pristine AlN(10$\bar{1}$0), surface Al atom (bonded to 3 N, and to O of the adsorbate; level with the adsorbate-free surface's top heavy atom; Al-N 1.78 to 1.87 Å, Al-adsorbate O 1.97 Å) beside intact adsorbed CoCp(CO)2, coverage 1.08 per nm² | r2SCAN ΔSCF on r2SCAN+rVV10 geometries (remark: its lab check passed, but had no case like this) | XPS chemical shift of Al 2p3/2 from the substrate component 0.57 eV | Al 2p3/2 XPS shift due to initial-state effects, measured from the substrate's own peak 0.42 eV | final-state relaxation term in BE(Al 2p3/2) − BE(substrate Al 2p3/2) 0.15 eV